First-principles data

Cs2NiI4 (P4/mmm) / HSE06 under pressure (with r2SCAN+rVV10's cells and pressures) / dE_g/d(ln V) (HSE06): 2.05 eV / derivative of the minimum direct HSE06 bandgap with respect to ln V: -0.27 eV
Tl4CdI6 (P4/mnc) / HSE06, on r2SCAN+rVV10's cells / dE_g/d(ln V) (HSE06): 2.87 eV / pressure derivative of the HSE06 energy gap: -149.9 meV per GPa
BaCdS2 (R-3m) / HSE06 under pressure (with r2SCAN's cells and pressures) / dE_g/d(ln V) (HSE06): -4.14 eV / derivative of the minimum direct HSE06 bandgap with respect to ln V: -5.22 eV
CsNaTe (P4/nmm) / HSE06 under pressure (with r2SCAN's cells and pressures) / dE_g/d(ln V) (HSE06): -3.10 eV / derivative of the minimum direct HSE06 bandgap with respect to ln V: -3.49 eV
YZnPO (R-3m) / HSE06 under pressure (with r2SCAN's cells and pressures) / dE_g/d(ln V) (HSE06): -1.47 eV / derivative of the minimum direct HSE06 bandgap with respect to ln V: -1.61 eV
Cs5S2Cl (P212121) / HSE06, on r2SCAN's cells / dE_g/d(ln V) (HSE06): -3.25 eV / pressure derivative of the HSE06 energy gap: 286.5 meV per GPa
TlPt2Se3 (P-3m1) / HSE06 under pressure (with r2SCAN's cells and pressures) / dE_g/d(ln V) (HSE06): 8.46 eV / derivative of the minimum direct HSE06 bandgap with respect to ln V: 4.49 eV / absolute value of dE_g/d ln V in HSE06: 8.46 eV
RbLiS (P4/nmm) / HSE06 under pressure (with r2SCAN's cells and pressures) / dE_g/d(ln V) (HSE06): -4.91 eV / derivative of the minimum direct HSE06 bandgap with respect to ln V: -5.27 eV